According to r2SCAN+rVV10, PbGa<sub>2</sub>I<sub>6</sub> (lead gallium iodide) [#146] has an I 5p electron count per atom (filled states) of 5.2 and an occupied I 5p band centre relative to the VBM of -1.95 eV.
According to r2SCAN meta-GGA, the V-Mn-Fe compound V<sub>2</sub>MnFe [#123] has a mean imaginary part of the interband dielectric function from 800 to 2500 nm of 32.